Crystal, Symmetry, Theory, Remark, Result
CsScTe2, Ama2, GGA-PBEsol, -, hole effective mass (harmonic mean over directions) 1.572 m₀; polycrystalline shear modulus in the Voigt-Reuss-Hill approximation 3.26 GPa; Young's modulus (Voigt–Reuss–Hill average) 8.50 GPa; isotropic Poisson ratio (VRH) 0.301; aggregate compressional wave velocity VP 1.742 km s⁻¹
RbLi5H4At2, C222, r²SCAN, -, hole effective mass (harmonic mean over directions) 1.236 m₀
SrCd2Br5Cl, Cm, MS1, doubtful, hole effective mass (harmonic mean over directions) 2.627 m₀
HfTi2SnC4, P3m1, HSE, doubtful, hole effective mass (harmonic mean over directions) 0.731 m₀
Ba2AgSb, R3m, GGA-PBEsol, -, hole effective mass (harmonic mean over directions) 0.742 m₀; polycrystalline shear modulus in the Voigt-Reuss-Hill approximation 8.86 GPa; Young's modulus (Voigt–Reuss–Hill average) 23.08 GPa; C11 32.41 GPa; C12 16.28 GPa
Li2CdGeS2Se2, C2, HSE, doubtful, hole effective mass (harmonic mean over directions) 0.577 m₀
K2O, P42/mnm, r²SCAN, doubtful, hole effective mass (harmonic mean over directions) 4.043 m₀
Rb2AsI5, I4mm, MGGAC, -, hole effective mass (harmonic mean over directions) 1.986 m₀
FrCsKLaI6, F-43m, SG4, doubtful, hole effective mass (harmonic mean over directions) 1.406 m₀
chalcopyrite ZnGeN2, -, r²SCAN, -, hole effective mass (harmonic mean over directions) 0.447 m₀
Ca6HfS8, Fm-3m, GGA-PBEsol, -, hole effective mass (harmonic mean over directions) 0.601 m₀; polycrystalline shear modulus in the Voigt-Reuss-Hill approximation 36.67 GPa; Young's modulus (Voigt–Reuss–Hill average) 89.96 GPa; C11 119.5 GPa; C12 22.48 GPa
NaRbBi2S4, C2, r²SCAN, -, hole effective mass (harmonic mean over directions) 1.266 m₀